formula & symmetry & system & functional & remark & result \\
\hline
CF3I adsorbed on α-cristobalite SiO2(101) with 4.9 single silanols per nm² & - & coverage 0.61 per nm², intact & r²SCAN+rVV10 & this method missed its lab check & adsorption energy (negative if bound) -0.40 eV \\
gas-phase reaction Al(N(CH3)2)2(CH3) → Al(N(CH3)2)2 + CH3 & - & - & a collision-limit estimate on CCSD(T)//PBE0-D3(BJ) with Lindemann falloff & not checked against measurements & log10 of an upper bound on the rate constant in s⁻¹ (300 °C, in 100 Pa of N2) -14.0 \\
amorphous HfO2 film surface with an areal OH density of 6.7/nm² & - & reaction [C6H5N]H* + HfCp(NMe2)3 → [C6H5N]Hf(C5H5)(NMe2)2* + HNMe2 (HfCp(NMe2)3 = (cyclopentadienyl)tris(dimethylamido)hafnium) at a full inhibitor layer of aniline (bound by aniline + OH* → C6H6N* + H2O; 4.2 per nm²), less one molecule per cell,, 1.19 nm² cell, gas at 10 Pa & transition-state theory on r²SCAN+rVV10 & not checked against measurements; an unconfirmed saddle; one patch of a glass that a learned potential made; with estimated vibrations & log10 of the prefactor of the reaction from the adsorbed state in s⁻¹ (250 °C) 10.1; log10 of the rate constant of the reaction from the adsorbed state in s⁻¹ (250 °C) -7.0 \\
gas-phase reaction MoO2(tBu-amd)2 → MoO2(tBu-amd) + tBu-amd & - & tBu-amd: N,N'-di-tert-butylacetamidinato & ωB97M(2)//PBE0-D3(BJ) & not checked against measurements & bond dissociation enthalpy at 298 K 279.2 kJ/mol \\
the aqueous equilibrium [SiO2(OH)2]²⁻ + C2H2O4 ⇌ [Si(C2O4)(OH)4]²⁻ & - & ligand, in any protonation state: oxalate & r²SCAN-D4/SMD//B3LYP-D4 with no outer waters & not checked against measurements, and ωB97M-V/SMD's mean absolute error on binding constants is 8.1 log units & log10 of the equilibrium constant at 25 °C 22.2 \\
asymmetric 35.4° grain boundary (1 -4 1)/(-11 -4 5) (Σ27) in L12 Al3Sc & - & - & LAK + Landauer transport & the same calculation in r2SCAN missed its lab check on pure metals' clean boundaries & specific resistance 1.78 fΩ m²; mean electron reflection probability (incident from the (1 -4 1) grain) 51.0 %; mean electron reflection probability (incident from the (-11 -4 5) grain) 49.8 %; Landauer conductance per area 0.2826 ×10¹⁵ S/m² \\
the aqueous cleavage of the Si-N bond of Si(OH)3-NH2 (a cluster model of silicon nitride) by acid hydrolysis with H3O⁺ & - & 6 further explicit waters, etchant at 1 mol/L, associative path & LC-ωPBE-D3(BJ)/SMD//B3LYP-D4 & this method missed its lab check; ωB97M-V's Si-N barriers are far below those from measured etch rates & Gibbs energy barrier at 25 °C (largest rise from the reactants or any minimum reached first) 30.5 kJ/mol; log10 of the Eyring rate per bond in s⁻¹ (25 °C, 1 mol/L of etchant) 7.4 \\
ZrIrSn & P-62m & r2SCAN structure & r²SCAN + Boltzmann transport with a constant mean free path & not checked against measurements & transverse orbital magnetoresistance Δρ/ρ (averaged over three axes, with field times mean free path at 100 T nm) 0.60 %; transverse orbital magnetoresistance Δρ/ρ (averaged over three axes, with field times mean free path at 1000 T nm) 42 %; longitudinal orbital magnetoresistance Δρ/ρ (averaged over three axes, with field times mean free path at 100 T nm) 0.20 %; longitudinal orbital magnetoresistance Δρ/ρ (averaged over three axes, with field times mean free path at 1000 T nm) 7.2 % \\
Zn_2/AlN(10-10) (clean surface) & - & unreacted with the surface & GGA-PBEsol & the same calculation in r2SCAN+rVV10 missed its lab check; the heaped form may be barely stable, or a saddle & energy of the heaped or upright form less the flat-lying form 0.51 eV \\
Pca2₁ HfO2 with Lu on 12.5% and Nb on 12.5% of the cation sites & - & stress-free, one quasi-random Hf24Lu4Nb4O64 cell, uniform polarization reversal with the polar and spacer layers swapping roles & DFT-LDA & not checked against measurements & energy of the reversed state relative to the start, with the dopants left in place -3.1 meV per formula unit; spontaneous polarization (half the charge switched along c) 57.1 μC/cm² \\
amorphous InGaZnO4 quenched at 3 K/ps & - & Zn atom (bonded to 5 O; 3.81 Å from the defect) at an O vacancy holding one H (charge +1; as H on metal; the missing O was bonded to 2 Ga and 1 Zn; nearest metals Ga at 1.7 Å, Zn at 1.8 Å, Ga at 2.1 Å, Zn at 3.6 Å and In at 3.6 Å) & LAK on r²SCAN geometries & such values missed their lab check; a learned potential made the glass; includes a lasting rearrangement of the glass & quadrupole coupling C_Q of ⁶⁷Zn -24.2 MHz \\
near-interface oxygen vacancy in a-Al2O3/a-SiO2 & - & 1.2 Å into the amorphous Al2O3 from interface 1, total charge +1, reaction: H in the O vacancy → the vacancy + H on a nearby anion & r²SCAN + harmonic transition-state theory & one path at one site in one model; an end point may not be fully relaxed; may include a change elsewhere in the stack; only H's modes are counted; no tunnelling; not checked against measurements & kinetic isotope effect on the forward rate, hydrogen over deuterium (at 125 °C) 1.7; kinetic isotope effect on the forward rate, hydrogen over deuterium (at 400 °C) 1.5; kinetic isotope effect on the reverse rate, hydrogen over deuterium (at 125 °C) 3.3; kinetic isotope effect on the reverse rate, hydrogen over deuterium (at 400 °C) 2.2 \\
pristine Cu(111) & - & reaction [C4H9S]* + MoCl5 → Cl* + [C4H9S]MoCl4 at a full inhibitor layer of butanethiol (bound by BuSH → C4H9S* + ½ H2; 6.1 per nm²), less one molecule per cell,, 1.48 nm² cell & optB88-vdW//r²SCAN+rVV10 & not checked against measurements; the top may be a constrained point on the way into the layer & transition-state energy (relative to the separated reactants) -1.14 eV \\
SiO2/Si(001) (model 2) & - & Si atom (bonded to 3 O at 1.64 to 1.65 Å and 1 Si at 2.49 Å; 1.4 Å from the defect's centre; 4.1 Å into the amorphous SiO2 from the interface) at an O vacancy (charge 0; 5.2 Å into the amorphous SiO2 from the interface) in a stack & r²SCAN ΔSCF on HSE06 geometries & atoms' shifts narrowly missed their lab check; one small model of the interface; the frozen core made Si's shifts 12% too large in test molecules & core-level Si 2p binding-energy shift (relative to the same atom without the defect) -0.70 eV \\
cubic In2O3 & - & fluorine-silicon pair (F_O–Si_In), charge +2, on the In site with 6 O at 2.13 to 2.23 Å, atom: Si with 4 O at 1.67 to 1.70 Å, part of the defect & PBEsol ΔSCF on r²SCAN geometries & such values missed their lab check; the frozen core may make Si's shifts 10 to 20% too large & core-level Si 2p binding-energy shift (relative to Si on In's site at charge +1) -0.11 eV \\
gaseous Rh(CO)(CNMe) & - & name: carbonyl(methyl isocyanide)rhodium & ωB97M-V//ωB97X-D3(BJ) & - & Rh 4d share of the orbital emptied by vertical ionization 56 %; Rh 5s share of the orbital emptied by vertical ionization 37 %; C 2p share of the orbital emptied by vertical ionization 4 %; root-mean-square radius of the orbital emptied by vertical ionization 1.5 Å \\
amorphous Al2O3 with 7.2 OH per nm² & - & reaction O-H* + EtI → O-C2H5* + HI (EtI = iodoethane), 1.11 nm² cell & HSE06-D3(BJ)//r²SCAN+rVV10 & not checked against measurements; one patch of a glass that a learned potential made; other bonds change too; the slab has a lower form & reaction energy (from the separated reactants to the adsorbed products) 0.03 eV; reaction energy (from the separated reactants to the separated products) 0.34 eV; desorption energy of the gaseous product 0.31 eV \\
the gas-phase reaction cyclo[CH(CH3)CH2CH2CH2CH2CH2] → cyclo[C(CH3)CH2CH2CH2CH2CH2] + H & - & - & r²SCAN+rVV10//PBE0-D3(BJ) & not checked against measurements & reaction enthalpy at 298 K 378.3 kJ/mol \\
bare Ru(0001) & - & reaction PhCOOH → C7H5O2* + H* (by O-H scission; PhCOOH = benzoic acid), 1.01 nm² cell, gas at 10 Pa & transition-state theory on rev-vdW-DF2//r²SCAN+rVV10 & this method missed its lab check on sticking probabilities & log10 of the net rate per site in s⁻¹, ignoring competing reactions (150 °C) 4.4; log10 of the net rate per site in s⁻¹, ignoring competing reactions (250 °C) 4.3; log10 of the net rate per site in s⁻¹, ignoring competing reactions (350 °C) 4.3; log10 of the net rate per site in s⁻¹, ignoring competing reactions (450 °C) 4.2 \\
a single Sb adatom on monolayer h-BN & - & unreacted with the surface & GGA-PBEsol & the same calculation in r2SCAN+rVV10 missed its lab check & binding energy against the free atom (positive if bound) 0.05 eV \\
gas-phase dissociative ionization e⁻ + SiH3(CH2tBu) → SiH2(CH2tBu)⁺ + H + 2 e⁻ & - & - & r²SCAN-D4//ωB97X-D3(BJ) & not checked against measurements & thermochemical threshold energy at 0 K 10.56 eV \\
Si(100)-(2×1), with one H on each dimer atom & - & ordered monolayer of the alkyne C12H5F17 (Si-H* + R-C≡CH → Si-CH=CHR*, R = 1H,1H,2H,2H-perfluorodecyl), 2.26 molecules per nm², 2 per cell & rev-vdW-DF2 & this kind of calculation missed its lab check; such tilts were far too large & mean tilt of the tails from the surface normal 54 degrees \\
zinc- and molybdenum-codoped wurtzite AlN, with 37.5% and 12.5% of cation sites occupied, respectively & - & stress-free, one quasi-random Al24Zn18Mo6N48 cell & r²SCAN+rVV10 & only r2SCAN+rVV10 found the lowest electronic state; an electronic state is unsure & effective coordination number of N 3.7; mean bond length of N 1.918 Å \\
gas-phase dissociative electron attachment e⁻ + Se(iPr)Cl → Se(iPr)⁻ + Cl & - & - & CCSD(T)//ωB97X-D3(BJ) & not checked against measurements & thermochemical threshold energy at 0 K 0.78 eV \\
cyclo[CCH2CH2CHCHCHCH2CH] adsorbed on Al/Ir-terminated IrAl(110) & - & - & r²SCAN+rVV10//rev-vdW-DF2 & the same calculation in rev-vdW-DF2 missed its lab check & formation energy (against CH4(g) and H2(g)) 8.02 eV \\
PF3 on Si-terminated Mo3Si(110) & - & - & rev-vdW-DF2 & - & zero-point energy change on adsorption 0.05 eV; net Bader charge on the adsorbate -0.21 e; work function change on adsorption (one adsorbate per 1.35 nm²) 0.23 eV; highest harmonic wavenumber of the adsorbate 806 cm-1 \\
P21/c Hf0.5Zr0.5O2 co-doped with 6.25% La and 3.12% Ti on the cation sublattice, charge-compensated by vacancies on 1.56% of O sites & - & stress-free, one quasi-random Zr15Hf14La2TiO63 cell & r²SCAN+rVV10 & not checked against measurements & mean optical permittivity 4.75 \\
NH2/NH-terminated amorphous Si3N4 (4.3 NH2/nm², 4.3 NH/nm²) & - & Mo(C6H6)2 adsorbed on a full inhibitor layer of acetic acid (bound by AcOH + NH2* → C2H3O2* + NH3; 4.3 per nm²), less one molecule per cell,, 1.16 nm² cell, gas at 10 Pa & transition-state theory on r²SCAN+rVV10 & not checked against measurements; a structure isn't fully relaxed; one patch of a glass that a learned potential made; the slab has a lower form; with estimated vibrations & log10 of the equilibrium fractional coverage by the intact molecule, ignoring reactions (250 °C) -5.4 \\
Al3Ta & I4/mmm & interstitial Al, D022 structure & r²SCAN & a host atom left its site as it relaxed & relaxation volume (256-site supercell) 19.0 Å³; distance from the defect atom to the nearest Al atom 2.30 Å \\
gas-phase dissociation MgEt(NH2)⁺ → MgEt + NH2⁺ & - & - & ωB97M-V//ωB97X-D3(BJ) & not checked against measurements & dissociation energy at 0 K 6.63 eV \\
In1 P1 & F-43m & in uniaxial strain normal to (111), lateral lattice held & r²SCAN & on a coarse k-mesh that may miss the band edges & band gap (at r2SCAN's highest stress) 0.00 eV \\
Hf(N(CH3)2) on the Hf/N-terminated HfN(100) surface & - & - & rev-vdW-DF2 & this method missed its lab check; the program warned about an electronic state & formation energy (against Hf(s), CH4(g), NH3(g) and H2(g)) 1.98 eV \\